compound & system & theory & remark & total energy with respect to the polar structure [meV per 4-atom cell] \\
\hline
an SnS-type monolayer of GeSe & at -2% biaxial strain, in a form that is relaxed from a start with the two planes slid opposite ways, and the metals close together between the chalcogens, on the polar form's lattice & r2SCAN+rVV10 & not checked against measurements; the gap closes away from the polar form, so it's sensitive to the k-mesh & -92.24 \\